Computed values

compound & system & method & remark & C_Q (e²qQ/h) of ¹⁷O [MHz] & quadrupolar asymmetry parameter η$_{Q}$ \\
\hline
amorphous In-Zn oxide (In:Zn = 2:1) & O atom (neighbours In at 2.05 Å (which has 4 O), In at 2.07 Å (4 O), In at 2.14 Å (6 O); 2.45 Å from the defect) at an O vacancy holding one H (charge +1; as H on metal; the missing O was bonded to 2 In and 2 Zn; nearest metals In at 2.1 Å, Zn at 2.2 Å, Zn at 2.6 Å, In at 2.6 Å and Zn at 3.3 Å) & HSE06 on r2SCAN geometries & such values missed their lab check; a learned potential made the glass & 4.81 & 0.27 \\